Mg2LaZn2 in I4/mmm (-3% biaxial strain in the (110) plane, other dimensions held) was studied in DFT-PBEsol, where its DOS near EF (about ±0.2 eV) equals 0.884 states/eV per atom, its strain energy equals 17.26 meV atom⁻¹ and its average in-plane stress (σxx + σyy)/2 (tensile > 0) equals -4.328 GPa. Sc4As3Te in Cmmm was studied in MS0, where its DOS near EF (about ±0.2 eV) equals 0.257 states/eV per atom.